{"formula": "beta-gallium sesquioxide", "sg": "C2/m", "case": "pair made of a substitutional Al impurity at the Ga site and a native O interstitial, charge 0, on the Ga site with 6 O at 1.94 to 2.07 Å and the O site with 3 Ga at 1.84 to 1.94 Å, atom: O with 1 O at 1.46 Å, 1 Al at 1.84 Å and 1 Ga at 1.87 Å, bonded to the defect's own O", "xc": "HSE06 ΔSCF on r2SCAN geometries", "remark": "such values missed their lab check", "O 1s core-level shift relative to the same site in the perfect crystal [eV]": 1.95, "O 1s core-level shift with respect to the site-averaged pristine bulk value [eV]": 1.72}